Calculated properties

Ru5Ir (R32, #155), neutral point defect Va_Ir, 24 atoms per supercell
functional: r²SCAN
average outward movement of the atoms coordinating the defect site: -0.031 Å
greatest distance moved by any host atom: 0.052 Å

MoVS4 (P-6m2, #187), neutral point defect Va_Mo, 24 atoms per supercell
functional: PBE+D3(BJ)
average outward movement of the atoms coordinating the defect site: -0.004 Å
greatest distance moved by any host atom: 0.036 Å

MgAl2O4 (Imma), neutral Mg vacancy, 28-atom cell
functional: GGA-PBEsol
average outward movement of the atoms coordinating the defect site: 0.075 Å
greatest distance moved by any host atom: 0.091 Å

ordered Mo0.5W0.5O3 (P4mm, #99), neutral point defect W_Mo, 32 atoms per supercell
functional: GGA-PBEsol
average outward movement of the atoms coordinating the defect site: 0.011 Å
greatest distance moved by any host atom: 0.018 Å

ordered Sc0.5Ga0.5N (R-3m, #166), neutral point defect Va_Sc, 28 atoms per supercell
functional: GGA-PBE
average outward movement of the atoms coordinating the defect site: 0.118 Å
greatest distance moved by any host atom: 0.119 Å

ordered Al0.25In0.75P (P-43m, #215), neutral point defect Al_In, 32 atoms per supercell
functional: r²SCAN
average outward movement of the atoms coordinating the defect site: -0.145 Å
greatest distance moved by any host atom: 0.145 Å

Y4AsO4Cl (P2/m, #10), neutral point defect Va_O (site 2 of 2), 30 atoms per supercell
functional: GGA-PBE
average outward movement of the atoms coordinating the defect site: 0.053 Å
greatest distance moved by any host atom: 0.077 Å

Co3NiSi8 (Pm-3m, #221), neutral point defect Si_Co, 24 atoms per supercell
functional: r²SCAN
average outward movement of the atoms coordinating the defect site: 0.131 Å
greatest distance moved by any host atom: 0.131 Å